First-principles data

crystal; space group; theory; remark; me* [m_e]
Li2SiSSe2; Cmc21; HLE16; -; 1.27
Y3ScS8; P1; DFT-PBEsol; -; 0.42
Al4PAs2Sb; Pmm2; DFT-r2SCAN; -; 0.29
Cs2Al2Sb2S; C2/m; DFT-PBEsol; -; 0.26
Y2SnTe4; C2/m; DFT-PBEsol; -; 0.26
P2SSe2; R-3m; rVV10; doubtful: the gap is so narrow that the bands may be inverted; 0.12
BiSb3P4Se4; P1; vdW-DF-cx; doubtful; 0.37
InGa4P5; R3m; DFT-PBEsol; -; 0.13
AgLiHgSiTe4; I-4; DFT-r2SCAN; -; 0.12
Rb2NaLiTe2; P-4m2; WC; -; 0.22
Mg5OTe4; I-4m2; TASK; -; 0.58
Al4PAs3; R3m; DFT-r2SCAN; -; 0.32
Sr3Bi2Se4Te2; R-3m; rVV10; -; 0.16
Ba2SrLa3N3O3; Cm; vdW-DF2; doubtful; 0.64
LaHI2; P63/mmc; optB88-vdW; -; 1.50
Rb2K2AuICl2; P2/m; DFT-PBEsol; -; 0.60
Ba2Ga2TaNbO10; P-1; DFT-PBEsol; -; 0.84
CdZn3SeTe2S; Pm; rMGGAC; -; 0.20
KNaMgSiS4; I222; r2SCAN+D3(BJ)-ATM; doubtful; 0.57
KGaH2; Cmcm; DFT-PBEsol; -; 0.13
KRbNa2S2; P4mm; DFT-r2SCAN; -; 0.31
SrMgTe2; R-3m; DFT-r2SCAN; -; 0.38
SrSbS2Cl; C2/m; DFT-PBEsol; -; 0.37
Bi3SbO2S4; Cm; DFT (LDA); -; 0.39